Simulation summary

## ordered Ba0.5Sr0.5Zr0.5Ti0.5O3 (space group F-43m)
PBE results
relative permittivity εr (electronic contribution, averaged over directions): 5.475
mean long-wavelength refractive index: 2.340
refractive index difference ne − no: 0.000

## CsZnF3 (space group Pm-3m)
PBEsol results
relative permittivity εr (electronic contribution, averaged over directions): 2.834
mean long-wavelength refractive index: 1.683
refractive index difference ne − no: 0.000